We ran r2SCAN+rVV10 on rev-vdW-DF2 geometries on an ordered monolayer of the carboxylic acid C13H26O2 (R-COOH → RCOO* + H*, R = dodecyl, H* on a surface anion) on bare GeO2(110) in the rutile structure (remark: this kind of calculation missed its lab check; sensitive to the slab's thickness; at one density or more, protons moved, so the layer isn't quite the equation's product) and found that its molecular areal density of lowest energy per molecule (candidates 2.8, 3.74 and 4.2) is 2.80 molecules/nm².

When GaAlAs2 (P-4m2) doped with selenium to 6.8×10²⁰ cm⁻³ (3.12% of the arsenic sites) (atomically ordered alloy, neutral dopants on a regular lattice, r2SCAN cell of the dopant-free crystal, SOC off) is calculated with TASK on r2SCAN geometries (remark: the same calculation in HSE06 missed its lab check), the calculated E_g(doped) − E_g(undoped), taken between host-like band edges is -0.012 eV.